Computed values

Formula & Symmetry & Theory & Remark & Result \\
\hline
ordered Cs$_{0.5}$Rb$_{0.5}$H & P4/mmm, No. 123 & PBEsol & - & highest zone-centre vibration of the computed cell 567.6 cm⁻¹; energy of mixing from RbH and CsH in the Fm-3m structure 11.27 meV/atom \\
ordered In$_{0.375}$Ga$_{0.375}$Al$_{0.25}$Sb & Cm, No. 8 & WC & doubtful: it includes the strain energy of another functional's geometry & formation energy -0.10 eV per atom \\